- InNbO3 (R-3): r²SCAN crystal density 4.80 g/cm3, energy relative to the most stable decomposition products 61 meV/atom, cohesive energy E_c 5.76 eV per atom
- AgCu2PSe4 (#121): r²SCAN crystal density 5.55 g/cm3, energy relative to the most stable decomposition products 0 meV/atom, cohesive energy E_c 3.21 eV per atom
- Hf3Hg2N5PbSc3 (#156): r²SCAN crystal density 10.56 g/cm3, energy relative to the most stable decomposition products 53 meV/atom, density of states at the Fermi level 0.34 per eV per atom
- Se5Sn2Sr3 (#2): r²SCAN+rVV10 crystal density 5.01 g/cm3, energy relative to the most stable decomposition products 35 meV/atom, cohesive energy E_c 4.22 eV per atom
- Li2MgN4Zr2 (#166): r²SCAN crystal density 4.77 g/cm3, energy relative to the most stable decomposition products 8 meV/atom, cohesive energy E_c 5.37 eV per atom
- ordered Mg0.5Cd0.25Zn0.25Te (#82): r²SCAN crystal density 4.65 g/cm3, energy relative to the most stable decomposition products 10 meV/atom, cohesive energy E_c 2.68 eV per atom
- Mg2Te3Zn (#9): r²SCAN+rVV10 crystal density 4.35 g/cm3, energy relative to the most stable decomposition products 14 meV/atom, cohesive energy E_c 2.99 eV per atom
- CdMg2O3 (#164): r²SCAN crystal density 5.51 g/cm3, energy relative to the most stable decomposition products 56 meV/atom, cohesive energy E_c 4.52 eV per atom
- IrSn2Ge (P21/c): r²SCAN crystal density 9.92 g/cm3, energy relative to the most stable decomposition products 75 meV/atom, cohesive energy E_c 4.53 eV per atom, density of states at the Fermi level 0.35 per eV per atom
- Er3Si2Zn6 (#166): r²SCAN crystal density 7.93 g/cm3, energy relative to the most stable decomposition products 48 meV/atom, density of states at the Fermi level 0.35 per eV per atom
- D022 TaNi3 (I4/mmm): r²SCAN crystal density 12.35 g/cm3, energy relative to the most stable decomposition products -73 meV/atom, cohesive energy E_c 5.82 eV per atom, density of states at the Fermi level 0.36 per eV per atom
- HfN2Zn (#12): r²SCAN crystal density 9.14 g/cm3, cohesive energy E_c 5.44 eV per atom
- AlHf4N2 (#63): r²SCAN+rVV10 crystal density 12.17 g/cm3, energy relative to the most stable decomposition products 72 meV/atom, cohesive energy E_c 7.00 eV per atom, density of states at the Fermi level 0.35 per eV per atom
- LiO4Ti3 (#38): r²SCAN crystal density 4.84 g/cm3, energy relative to the most stable decomposition products 74 meV/atom, cohesive energy E_c 6.14 eV per atom, density of states at the Fermi level 0.22 per eV per atom
- Cu24AsSe9S2 (P1): r²SCAN crystal density 6.69 g/cm3, energy relative to the most stable decomposition products 37 meV/atom, density of states at the Fermi level 0.15 per eV per atom
- ilmenite magnesium titanate: r²SCAN crystal density 3.90 g/cm3, energy relative to the most stable decomposition products -20 meV/atom, cohesive energy E_c 6.22 eV per atom; vs measured: density 3.85 g/cm³ (hexagonal, 298 K)
- CsCu3Mg2P2 (#166): PBEsol crystal density 4.23 g/cm3, energy relative to the most stable decomposition products 193 meV/atom, density of states at the Fermi level 0.31 per eV per atom
- B4IrRu3 (#187): r²SCAN crystal density 10.98 g/cm3, energy relative to the most stable decomposition products 12 meV/atom, cohesive energy E_c 6.69 eV per atom, density of states at the Fermi level 0.29 per eV per atom
- Ag3As4Li9 (#121): r²SCAN+rVV10 crystal density 4.75 g/cm3, energy relative to the most stable decomposition products 38 meV/atom, cohesive energy E_c 2.85 eV per atom
- CuPt2 (#12): r²SCAN+rVV10 crystal density 17.91 g/cm3, energy relative to the most stable decomposition products 22 meV/atom, density of states at the Fermi level 0.80 per eV per atom
- SrNbON (P63mc): r²SCAN crystal density 6.74 g/cm3, energy relative to the most stable decomposition products 349 meV/atom, cohesive energy E_c 5.77 eV per atom
- Ga7MnNi8 (#47): r²SCAN crystal density 8.78 g/cm3, energy relative to the most stable decomposition products 34 meV/atom, cohesive energy E_c 4.14 eV per atom, density of states at the Fermi level 0.46 per eV per atom
- BaS3Si (#62): r²SCAN crystal density 3.52 g/cm3, energy relative to the most stable decomposition products 62 meV/atom, cohesive energy E_c 4.62 eV per atom
- Hf3N4 (Fd-3m): r²SCAN crystal density 10.63 g/cm3, energy relative to the most stable decomposition products 17 meV/atom, cohesive energy E_c 7.32 eV per atom; vs measured: Hf3N4 (cubic (c-Hf3N4), I-43d): density 13.06 g/cm³
- PdS2 (palladium disulfide) (#227): r²SCAN+rVV10 crystal density 4.74 g/cm3, energy relative to the most stable decomposition products 109 meV/atom, cohesive energy E_c 3.77 eV per atom; vs measured: PdS2 (Pbca): density 4.91 g/cm³
- NaS3Sc2 (#194): r²SCAN crystal density 2.99 g/cm3, energy relative to the most stable decomposition products 15 meV/atom, cohesive energy E_c 5.04 eV per atom, density of states at the Fermi level 0.28 per eV per atom
- Al2CdHf8N5Pb (#156): PBEsol crystal density 11.89 g/cm3, energy relative to the most stable decomposition products 23 meV/atom, density of states at the Fermi level 0.26 per eV per atom
- Hf2Nb3Sn2C4 (P-3m1): r²SCAN crystal density 9.24 g/cm3, energy relative to the most stable decomposition products 64 meV/atom, cohesive energy E_c 6.92 eV per atom, density of states at the Fermi level 0.20 per eV per atom
- Co(SCN)2 (C2/m): r²SCAN+rVV10 crystal density 2.77 g/cm3, energy relative to the most stable decomposition products 360 meV/atom, cohesive energy E_c 5.03 eV per atom; vs measured: density 1.955 g/cm³
- NaWO3F (Cmc21): r²SCAN crystal density 5.71 g/cm3, cohesive energy E_c 5.63 eV per atom
- BInZr (#166): r²SCAN crystal density 7.26 g/cm3, energy relative to the most stable decomposition products 89 meV/atom, cohesive energy E_c 5.39 eV per atom, density of states at the Fermi level 0.25 per eV per atom
- FPSrZn (#129): r²SCAN crystal density 4.65 g/cm3, energy relative to the most stable decomposition products -8 meV/atom, cohesive energy E_c 4.00 eV per atom